DFT results

Task: estimate the r²SCAN result for hexagonal Pr₂₃Mg₄Pt₇ (space group #186) (remark: 4f moments left out; the magnetic order is undecided).
Answer: net spin moment 0.03 Bohr magnetons per atom

Task: estimate the r²SCAN result for orthorhombic Zr₁₂Sn₂TaMoO₃₂ (space group #42) (remark: the magnetic order is undecided).
Answer: net spin moment 0.06 Bohr magnetons per atom

Q: What does r2SCAN+rVV10 give for rhombohedral Mg₃Te₄ (space group #166)?
A: The net spin moment is 0.00 Bohr magnetons per atom.

Q: What does GGA-PBEsol give for rhombohedral Ba₉Pd₆O₂ (space group #148)?
A: The net spin moment is 0.00 Bohr magnetons per atom.

Task: estimate the r2SCAN+U result for monoclinic Ti₁₁IrO₂₄ (space group #5).
Answer: net spin moment 0.00 Bohr magnetons per atom

Q: What does r²SCAN give for tetragonal Na₂CdGeO₄ (space group #121)?
A: The net spin moment is 0.00 Bohr magnetons per atom.

Q: What does HSE give for Pr2Ti2O7 (space group Fd-3m) (remark: 4f moments left out)?
A: The net spin moment is 0.00 Bohr magnetons per atom.

Task: estimate the HSE result for hexagonal RbCuSe (space group #194).
Answer: net spin moment 0.00 Bohr magnetons per atom

Q: What does HSE give for TlIn2AlS4 (space group C2/c)?
A: The net spin moment is 0.00 Bohr magnetons per atom.

Q: What does r²SCAN give for Hf13Mo3N16 (space group Pm-3m)?
A: The net spin moment is 0.00 Bohr magnetons per atom.

Task: estimate the r2SCAN+rVV10 result for GdTeBr (space group Pnma).
Answer: net spin moment 0.00 Bohr magnetons per atom

Q: What does GGA-PBEsol give for trigonal Hf₅BN₃ (space group #156)?
A: The net spin moment is 0.00 Bohr magnetons per atom.

Task: estimate the r²SCAN result for tetragonal Ba₂MgNb₄O₉ (space group #123).
Answer: net spin moment 0.00 Bohr magnetons per atom

Task: estimate the r²SCAN result for Sc3Ni2Ga9 (space group Immm).
Answer: net spin moment 0.00 Bohr magnetons per atom

Q: What does r2SCAN+rVV10 give for hexagonal boron nitride (space group #194)?
A: The net spin moment is 0.00 Bohr magnetons per atom.

Task: estimate the GGA-PBEsol result for Ti5Hg3B4CN (space group P3m1).
Answer: net spin moment 0.00 Bohr magnetons per atom